Calculated properties

* Co4Si (space group I4/m): hybrid DFT (HSE06) magnetic moment per atom 1.38 μ_B/atom
* Mn3ZnS2Te2 (space group Pm): hybrid DFT (HSE06) magnetic moment per atom 0.00 μ_B/atom
* Mo6CoCu (space group Pm-3): BLYP magnetic moment per atom 0.08 μ_B/atom
* HgMnPd (space group P4/nmm): PBEsol+SOC (remark: not the ground state) magnetic moment per atom 1.02 μ_B/atom